First-principles data

r2SCAN-D4//ωB97X-D3(BJ) run on the gas-phase dissociative electron attachment e⁻ + GeCl3(SMe) → GeCl3⁻ + SMe (remark: not checked against measurements) finished: thermodynamic threshold energy at 0 K = -0.84 eV
r2SCAN-D4//ωB97X-D3(BJ) run on gas-phase dissociative ionization e⁻ + PhCF3 → C7H4F3 (SMILES FC(F)(F)c1[c]cccc1) + H⁺ + 2 e⁻, parent molecule: trifluoromethylbenzene finished: thermodynamic threshold energy at 0 K = 18.23 eV
PBE0-D3(BJ)//ωB97X-D3(BJ) run on the gas-phase dissociative ionization e⁻ + CClI → CCl + I⁺ + 2 e⁻ finished: thermodynamic threshold energy at 0 K = 12.37 eV
PBE0-D3(BJ)//ωB97X-D3(BJ) run on dissociative electron attachment to gas-phase SbBr₂(NH₂) forming NH₂⁻ and SbBr₂ (remark: not checked against measurements) finished: thermodynamic threshold energy at 0 K = 2.16 eV